{"compound": "cyclo[CHCHCHCHCHCHCHCH] adsorbed on Al/Cu-terminated η2-CuAl(001) (axes b < c < a)", "method": "rev-vdW-DF2", "change in zero-point vibrational energy (ZPVE) upon adsorption [eV]": 0.05, "adsorbate net charge from Bader charge analysis [e]": -1.37, "ΔWF on adsorption, 1.23 nm² per adsorbate [eV]": -0.05, "ω_max of the adsorbate (harmonic) [1/cm]": 3048}